First-principles data

Calculations on ZrWC (space group P3m1) (-1.5% biaxial strain in the (11-20) plane) with r2SCAN yield a (11$\bar{2}$0) out-of-plane strain of 1.136 %.
With PBE, we obtain for tetragonal ordered Ge$_{0.75}$Sn$_{0.25}$Te (space group P4/mmm) a cell volume per atom of 28.7 Å³ per atom.